DFT results

ωB97M-V//ωB97X-D3(BJ) gives gaseous PtCl2(CO) (name: carbonyldichloroplatinum) a Pt 5d character of the added electron's orbital in the geometry-optimised anion of 40 %, a Cl 3p character of the added electron's orbital in the geometry-optimised anion of 35 %, a Pt 6s character of the added electron's orbital in the geometry-optimised anion of 12 % and an RMS radius of the excess-electron orbital in the relaxed anion of 2.0 Å.